Q: What does HSE give for PbMg2As2O8 in R-3?
A: The calculated minimum vertical band gap is 5.646 eV.